Crystal & System & Method & Remark & E$_B$(Ru 3d5/2) − E$_B$(substrate Ru 3d5/2) [eV] \\
\hline
pristine RuAl(110) & surface Ru atom (bonded to 6 Al and 4 Ru, and to Cl of the adsorbate; 0.1 Å above the adsorbate-free surface's top heavy atom; one of 2 alike) beside intact adsorbed SiMeCl3, surface coverage 1.00 nm⁻² & PBEsol ΔSCF on r2SCAN+rVV10 geometries & its lab check passed, but had no case like this; at best metastable, as a reacted form is lower & 0.01 \\